DFT results

compound & space group & functional & electronic DOS in a window of about ±0.2 eV centered on the Fermi energy [states/eV per atom] & average Fermi velocity [10⁵ m/s] \\
\hline
Co2PI & P-6m2 & revTPSS & 0.759 & 3.063 \\